B_i at the B20-CoSi(001)/Ru(0001) commensurate interface, 0.96 nm² of interface per solute atom, supercell with 5:15 surface cells, rotation angle 11.6°, in-plane strains in Ru of 2.5% and -1.4% / GGA-PBEsol (remark: not checked against measurements; an idealized interface, with no sites tried inside the Ru; the interface was relaxed in a higher electronic state) / energy of the solute at its most stable segregation site minus that at an interstitial site in bulk CoSi: -2.80 eV